Calculated properties

[GGA-PBE] HfTiCN (space group R3m, No. 160), neutral missing N atom, 28-atom supercell: density of states within about 0.4 eV of the Fermi level = 0.283 states/eV per atom
[LDA+U] Sr2ZrTiO6 (space group I4/m), (100) surface, 11.1 Å film (remark: doubtful: it includes the strain energy of another functional's geometry): surface energy = 1.52 J/m²
[r²SCAN] Pb2SeS, nanosheet (remark: doubtful: the cell and its end members may not have kept one structure): energy of mixing from PbSe and PbS as such sheets = 10.06 meV/atom
[PET-MAD-S 1.6 (machine-learned potential)] InAgRb2BrCl5 (space group I4mm, No. 107): formation energy = -1.61 eV per atom
[PW91] TiZr3Hf2Y2 (space group Fmm2, No. 42) (remark: doubtful: it includes the strain energy of another functional's geometry): formation energy = 0.11 eV per atom
[GGA-PBE] ZnHgTe2 (space group R3m, No. 160), (11-20) surface plane, film 4.5 angstroms in thickness: electron affinity = 3.64 eV
[GGA-PBE] AlGaInAs3 (space group Imm2, No. 44), (010) surface plane, film 4.2 angstroms in thickness: mean distance to the nearest neighbour = 2.466 Å, distance between the film's outermost nuclei = 3.160 Å, shortest distance between two atoms = 2.420 Å
[MACE-MPA-0+D3(BJ) (machine-learned potential)] LiNaN2O6 (space group R-3, No. 148): shear modulus (Hill average) = 20.53 GPa, Young's modulus (Hill average) = 52.45 GPa, highest zone-centre vibration of the computed cell = 1353 cm⁻¹, energy of mixing from NaNO3 and LiNO3 in the R-3c structure = 2.769 meV/atom, Poisson's ratio (Hill average) = 0.277, longitudinal speed of sound in a polycrystal = 5.404 km/s
[WC] wurtzite cadmium(II) telluride, (10-10) surface plane, film 12.1 angstroms in thickness: electron affinity = 4.21 eV; vs experiment: CdTe (zinc blende, F-43m): electron affinity 4.28 eV (300 K)
[PBEsol0] Ga8Te2Se3S3 (space group P3m1, No. 156), Ge on the Ga site (site 2 of 8), sublattice concentration 1/24: largest spin moment on one atom = 0.112 μB
[GGA-PBEsol] Ta3Nb3Fe7 (space group R3m): magnetic moment = 0.58 μB per atom
[LDA] MnAl (space group P4/mmm), (110) surface, 11.6 Å film: density of states within about 0.2 eV of the Fermi level = 0.754 states/eV per atom, spin polarisation near the Fermi level = -20.60 %, largest spin moment on one atom = 3.250 μB
[GGA-PBE] CaPdBr6 (space group R-3), Ir substituting for Pd, 1 in 4: substitution energy = 0.04 eV
[GGA-PBEsol] ReO3-type scandium(III) fluoride: static dielectric constant = 8.1
[GGA-PBE] rock salt indium monophosphide, (001) surface plane, film 5.5 angstroms in thickness: density of states within about 0.2 eV of the Fermi level = 0.636 states/eV per atom
[GGA-PBEsol] InGaNSb (space group P3m1), (11-20) surface, 3.9 Å film: mean distance to the nearest neighbour = 2.083 Å, distance between the film's outermost nuclei = 3.262 Å, shortest distance between two atoms = 1.833 Å
[PBE0@PBE] W2S3Se (space group P3m1), Te substituting for S (site 3 of 3), 1 in 12: calculated widest gap near the Fermi level = 1.853 eV, calculated gap between filled and empty levels = 1.853 eV
[LDA] IrCo3 (space group Pm-3m, No. 221): magnetic moment = 0.93 μB per atom
[LDA] OsNbLi2O6 (space group R-3, No. 148), Bi on the Nb site, sublattice concentration 1/4: density of states within about 0.4 eV of the Fermi level = 0.446 states/eV per atom, spin polarisation near the Fermi level = 1.30 %
[PET-OMAD-S (machine-learned potential)] AuCuSb2 (space group P-3m1), (10-10) surface, 3.7 Å film: surface energy = 0.41 J/m²
[r²SCAN+rVV10] Ti4Sr2PbBaO12 (space group P4/mmm, No. 123): calculated band gap = 2.23 eV
[GGA-PBEsol] wolframite indium orthotantalate, (001) surface plane, film 7.8 angstroms in thickness: calculated band gap = 2.58 eV
[GGA-PBE] beta-bismuth tetratitanate, Pb on the Bi site, sublattice concentration 1/4: calculated widest gap near the Fermi level = 1.952 eV, calculated gap between filled and empty levels = 0.000 eV; vs experiment: undoped Bi2Ti4O11 (monoclinic, C2/c): optical gap 3.24 eV (powder, UV-Vis diffuse reflectance)
[GGA-PBE] MoW (space group Cmmm, No. 65): density of states within about 0.2 eV of the Fermi level = 0.535 states/eV per atom
[PET-OMat-S (machine-learned potential)] NiPdGe (space group Pmn21, No. 31) (remark: without LO-TO splitting): highest zone-center phonon = 262 cm⁻¹
[rev-vdW-DF2] TaSe2 (space group P63/mmc), Cl substituting for Se, 1 in 16: density of states within about 0.4 eV of the Fermi level = 0.571 states/eV per atom
[GGA-PBE] NiAs-type chromium(II) telluride, (11-20) surface plane, film 4.0 angstroms in thickness: magnetic moment = 2.00 μB per atom
[PBE+D3(BJ)] GaInSe2 (space group Cm, No. 8): electron effective mass = 0.09 electron masses
[r²SCAN] Ga4N3As (space group Pmm2, No. 25): density of states within about 0.4 eV of the Fermi level = 0.064 states/eV per atom
[PET-OMAD-S (machine-learned potential)] Ga2AlSc2YN6 (space group Pmm2, No. 25): volume = 10.8 Å³ per atom
[GGA-PBE] NiPdSi2 (space group P21/m, No. 11), neutral missing Ni atom, 32-atom supercell: mean outward shift of the defect site's first shell of neighbours = -0.097 Å, largest shift of a host atom = 0.215 Å
[LDA] 2H-tungsten(IV) sulfide, neutral W interstitial, 24-atom host supercell, S-rich regime (remark: doubtful: it includes the strain energy of another functional's geometry): formation energy = 6.33 eV